| Crystal | Space group | Case | Functional | Remark | Result |
|---|---|---|---|---|---|
| gas-phase abstraction Ir(MeCp)(cod) + CH3 → Ir(cyclo[CH2CH2CHCHCH2CHCHCH])(MeCp) + CH4 | - | cod: 1,5-cyclooctadiene | ωB97M-V//ωB97X-D3(BJ) | this method missed its lab check on transition metals' reaction enthalpies | H(products) − H(reactants) at 298 K -54.4 kJ/mol; reaction Gibbs energy ΔrG at 100 °C and 1 bar -55.3 kJ/mol; reaction Gibbs energy ΔrG at 200 °C and 1 bar -55.5 kJ/mol; reaction Gibbs energy ΔrG at 300 °C and 1 bar -55.6 kJ/mol; reaction Gibbs energy ΔrG at 400 °C and 1 bar -55.6 kJ/mol |
| a free-standing (111) film of 5 cation layers cut from cubic P-43m ZrO2 | - | bare, held to its symmetry | r²SCAN+rVV10 | not checked against measurements; keeps its phase only while its symmetry is held | vertical distance from cation layer 1 to cation layer 2, counted from the face where the vacuum level is higher 2.898 angstrom; vertical distance from cation layer 2 to cation layer 3, counted from the face where the vacuum level is higher 2.948 angstrom; vertical distance from cation layer 3 to cation layer 4, counted from the face where the vacuum level is higher 2.947 angstrom; vertical distance from cation layer 4 to cation layer 5, counted from the face where the vacuum level is higher 2.898 angstrom |
| dissociative electron ionisation of an isolated MoBr₂(CO)₂ molecule into MoBr(CO)₂⁺, atomic bromine and 2 outgoing electrons | - | - | B2GP-PLYP-D3(BJ)//ωB97X-D3(BJ) | not checked against measurements; a ground state's spin is unsure | thermodynamic threshold (T = 0 K) 11.34 eV |
| indium zinc oxide (amorphous, 1 In per 5 Zn) | - | Zn atom (bonded to 4 O; 3.49 Å from the defect) at an O vacancy holding two H (charge +2; as one H on metal and a hydroxyl; the missing O was bonded to 1 In and 3 Zn; nearest metals Zn at 1.9 Å, Zn at 2.2 Å, In at 2.3 Å, Zn at 2.8 Å and Zn at 3.1 Å) | r²SCAN | not checked against measurements; a learned potential made the glass; without the cell's charged background, about 0.2 eV higher per unit of positive charge; with the core hole its sign may differ | initial-state contribution to the Zn 1s binding energy shift from the average over Zn atoms in the defect-free film -0.18 eV; initial-state Zn 1s core-level binding energy shift relative to the same atom in the defect-free structure 0.10 eV |
| methylated a-SiO₂ representing SiOCH, with surface densities of 2.8 nm⁻² for Si-CH₃ and 1.4 nm⁻² for OH | - | reaction MoF6 → MoF5* + F* (opening one of the surface's Si-O bonds), 1.45 nm² cell, gas at 10 Pa | transition-state theory on r²SCAN+rVV10 | this method missed its lab check on sticking probabilities; one patch of a glass that a learned potential made; the product can fall back, so it assumes a further step that takes 1 s; the slab may have a lower form; with estimated vibrations | log10(r_net / s⁻¹) per site at 150 °C, competing reactions neglected -6.0; log10(r_net / s⁻¹) per site at 250 °C, competing reactions neglected -6.5; log10(r_net / s⁻¹) per site at 350 °C, competing reactions neglected -7.7; log10(r_net / s⁻¹) per site at 450 °C, competing reactions neglected -8.5 |
| CH₃Cl on W(110) | - | - | rev-vdW-DF2 | - | shortest interfacial Cl–W bond, adsorbate Cl to surface W 2.57 angstrom; C–H bond length in the adsorbate 1.09 angstrom; C–Cl bond length in the adsorbate 1.83 angstrom |
| 180°-twisted (antiparallel) PtS₂ bilayer whose stacking slides from AbC AcB to AbC BaC | - | under a vertical pressure of 2 GPa, sites lettered from the bottom, anions in capitals | optB86b-vdW | not checked against measurements; sensitive to the choice of valence shells | sliding activation barrier Ea 42.18 meV per unit cell; E_barrier/A for interlayer sliding 3.878 meV/Å^2; maximum shear stress along the interlayer sliding path 952 MPa |
| bare 2×1-reconstructed diamond(100), dimers symmetric, following hydrogen adsorption to 4.0 × 10¹⁴ cm⁻² | - | removal of one surface atom as CH(g), 1.01 nm² cell | HSE06//r²SCAN+rVV10 | not checked against measurements; an upper bound; r2SCAN+rVV10's magnetism here may be an artefact | energy required for removal at the least strongly held site found, any ligands being taken from the surface 10.65 eV |
| a-HfO₂ with a surface OH coverage of 6.7 per nm² | - | reaction O-H* + HfCl4 → O-HfCl3* + HCl at a full inhibitor layer of bis(dimethylamino)dimethylsilane (bound by SiMe2(NMe2)2 + H* → SiC4H12N* + C2H7N; 1.7 per nm²), 1.19 nm² cell, gas at 10 Pa | transition-state theory on ωB97M-V//r²SCAN+rVV10 | not checked against measurements; one patch of a glass that a learned potential made; with estimated vibrations | Arrhenius parameter Ea for the rate constant from the adsorbed state at 250 °C 1.61 eV; base-10 logarithm of the unimolecular rate constant from the adsorbed state in s⁻¹ at 250 °C -2.4; log10 of the reaction probability at 250 °C 0.0 |
| HfSiO₄ (hafnium orthosilicate) | I4₁/amd, #141 | hafnium vacancy, charge +1, spin 1/2, about C1 symmetry, nucleus: Hf with 8 O at 2.09 to 2.28 Å, 4.56 Å from the atom with the most spin | DD-PBE0 on HSE06 geometries | the state is in doubt; the isotropic part lacks core polarization | A_iso(¹⁷⁷Hf) -1.12 MHz; dipolar ¹⁷⁷Hf hyperfine coupling constant T (A∥ = a_iso + 2T) 0.05 MHz |
| adsorbed Mo cluster of size n = 6 on an isolated MoS₂ monolayer with a 1/16 fraction of S vacancies in its top S plane | - | lowest form found, unreacted with the surface | HSE06+D3(BJ)//r²SCAN+rVV10 | the same calculation in r2SCAN+rVV10 missed its lab check; each separated part has a vacancy of its own; the program warned about an electronic state | per-atom dissociation energy of the supported cluster into isolated adatoms -0.43 eV |
| an isolated pair of neutral P and Xe atoms | - | lowest electronic state found, relative to the separate atoms | scalar-relativistic Hartree-Fock | not checked against measurements | interatomic potential at 0.25 Å 8511.4 eV; interatomic potential at 0.3 Å 5686.1 eV; interatomic potential at 0.35 Å 3890.5 eV; interatomic potential at 0.4 Å 2735.2 eV; interatomic potential at 0.45 Å 1990.8 eV; interatomic potential at 0.5 Å 1496.2 eV |
| Li + Ni system (two neutral atoms in free space) | - | lowest electronic state found, relative to the separate atoms | scalar-relativistic ωB97M-V | not checked against measurements | interatomic potential at 0.07 Å 10359.9 eV; interatomic potential at 0.1 Å 6078.9 eV; interatomic potential at 0.125 Å 4254.7 eV; interatomic potential at 0.15 Å 3118.0 eV; interatomic potential at 0.2 Å 1803.6 eV; interatomic potential at 0.25 Å 1107.7 eV |
| the reaction Rh(CH2CHCH2)3* → Rh(CH2CHCH2)2(CH2CHCH)* + H* on Rh(211) | - | - | RPBE//rev-vdW-DF2 | it probably has a faster way to split | barrier height from the adsorbed reactant to the transition state 0.63 eV; apparent activation energy relative to the gas-phase reactant -1.06 eV |
| gaseous Si(SiH3)F3⁺ | - | doublet, cation of: trifluoro(silyl)silane | ωB97X-D3(BJ) | - | Hirshfeld charge on the central silicon 0.75 e; net Hirshfeld charge of the SiH3 fragment 0.56 e; partial charge per F atom (Hirshfeld) -0.10 e; Hirshfeld spin population on the central Si atom 0.35; Hirshfeld spin population of the silyl group 0.48; Hirshfeld spin on each F 0.06 |
| Si | Fd-3m | cleavage through a sheet of As on Si sites in the (100) plane, 1.69 As per nm² or 1 per 4 primitive cells of the plane, neutral cell, cut between atomic planes 1.36 Å apart, with As on the relaxed surface after cleaving | r²SCAN | on a k-mesh that may miss the band edges | computed band gap Eg of the slab (surface states included) 0.24 eV |